DFT results

diffusion of bismuth atoms along the Σ9 coincidence-site-lattice symmetric tilt boundary (221)[1-10] in fcc copper by RPBE (remark: the same calculation in r2SCAN missed its lab check; may depend on the cell's width) => Q along [11-4] (formation + migration) 1.52 eV, activation energy in the easiest direction minus the bulk value -0.32 eV, activation energy of the triple product sδD_gb minus that of bulk diffusion (easiest direction) -1.30 eV